First-principles data

the aqueous cleavage of the Si-O bond of SiF3-OHf(OH)3 (a cluster model of a silicate of Hf) by HF2⁻, 3 further explicit waters, etchant at 1 mol/L, associative path
functional: LC-ωPBE-D3(BJ)/SMD//B3LYP-D4
remark: this method missed its lab check; the change with temperature is unreliable; the metal has fewer neighbors than in many solids, so may react far more easily than its film; the metal may hold too few waters; forms with a further bridge, which can be much lower, were left out
log10 of the per-bond transition state theory rate in s⁻¹ at 80 °C in 1 M etchant: 4.4

Si etch reaction in which HF(aq) and H₃O⁺(aq) cleave the Si-Si bond of the model cluster SiF₃-SiH₃, microsolvated by 3 additional H2O, c(preassociated etchant) = 1 mol/L, associative path
functional: DLPNO-CCSD(T)/CBS//B3LYP-D4 plus ωB97M-V/SMD solvation
remark: this method missed its lab check; the change with temperature is unreliable
common logarithm of the transition-state theory (TST) rate per bond per second with 1 molar pre-associated etchant at 80 °C: -9.9